Simulation summary

Task: estimate the SevenNet-0 (machine-learned potential) result for a neutral Cu interstitial in RbMg4Sb3 (P4/mmm) (32-atom cell, from the pure elements).
Answer: defect formation enthalpy ΔH_f 0.48 eV

Task: estimate the SG4 result for Ga3Pt2 (C2/m).
Answer: D(E) averaged from about 0.4 eV below to about 0.4 eV above E_F 0.243 states/eV per atom

Q: What does HSEsol give for the (010) surface of Pd2B (Pnnm) (5.1 Å film) (remark: doubtful: it includes the strain energy of another functional's geometry)?
A: The surface energy σ is 1.91 J/m^2.

Task: estimate the DFT (PBEsol) result for Ag3AuSe2 (R32).
Answer: bulk modulus K 70 GPa